First-principles data

Ta(110) clean surface, reaction ZnEt2 → ZnEt* + Et* (dissociative adsorption), lateral cell area of 1.23 nm² by r2SCAN+rVV10 -> Zn-C distance at the transition state (a bond that the reaction breaks) 2.40 Å, lower bound on the transition state's imaginary frequency 90 cm-1